DFT results

At the r2SCAN level, a (11-20) film of BaMoF6 (about 11 Å thick (on the ordered crystal's own axes), with H for the outermost F) shows a magnetic moment of 0.25 μB per atom.

According to HSE06, the neutral Ba self-interstitial (Baᵢ) in Ba₂Ga₃Al [Fmmm] (relative to the pure elements, supercell of 24 atoms) (remark: doubtful: it includes the strain energy of another functional's geometry) has an E_form of 1.82 eV.

According to PBEsol, Cl replacing O (ClO) (1-fold site) in BaSrS₂O₈ [P-3m1] (1 in every 24 substituted) has a substitution energy E_sub of 2.79 eV.

At the PET-OMAD-S (machine-learned potential) level, the (100) facet of V₇W₂Mo₂ [C2/m] (film thickness 16.2 Å) shows a surface energy of 3.18 J m⁻².

According to PBEsol, the (11-20) facet of KCuCl₂ [R-3m] (film thickness 9.7 Å) has a surface energy of 0.11 J m⁻².

According to rVV10, neutral interstitial H (Hᵢ) in MnNiCl₆ [P-31m] (supercell of 24 atoms) has a total spin magnetic moment of the cell of 16 μ_B and a largest on-site spin moment of 3.474 μ_B.

According to r2SCAN, a neutral Ti-on-Al antisite (TiAl) (next to 8 Al and 4 Ti) in Ti₄Al₅ [I4/mmm] (supercell of 27 atoms) has a N(E) within ~0.4 eV of EF of 0.789 states/eV per atom.

According to r2SCANh, BeZn₄S₃Te₂ [R3m] has a theoretical maximum gap around the Fermi energy of 1.534 eV and a theoretical gap between the highest occupied and lowest unoccupied levels of 1.534 eV.

At the rVV10 level, an ultrathin sheet of NbPo₂H [R3m] (2-layer) shows a valence band maximum below the vacuum level of 4.45 eV.

At the HSE06 level, the (100) surface of Cu3Ge [I4/mmm] (14.7 Å film) (remark: doubtful) shows a N(E) within ~0.2 eV of EF of 0.317 states/eV per atom.

According to PBEsol, the (11-20) surface of MgLaNi2Ga2 [P-3m1] (4.2 Å film) has a theoretical band gap of 0.00 eV.

At the PBEsol level, SrZrPdTe3 [P21/m] (remark: without LO-TO splitting) shows a highest phonon wavenumber at q = 0 (without LO–TO splitting) of 226 cm⁻¹.